Simulation summary

compound	symmetry	system	theory	calculated band gap [eV]
InGaTe$_2$	P6$_3$mc, no. 186	2D form, layer number N = 1	HSE06@PBE	2.05